With r2SCAN+rVV10, we obtain for an inhibitor layer of butanethiol (bound by BuSH → C4H9S* + ½ H2) on bare Cu(100) (1.01 nm² cell, 1.0 molecules per nm²) a mean length of the S-Cu bonds to the surface of 2.29 Å, a mean Bader charge of a molecule's largest adsorbed fragment of -0.42 e and a change in the cell's dipole moment from the uninhibited surface (positive if its positive end points outward) of 0.47 e Å.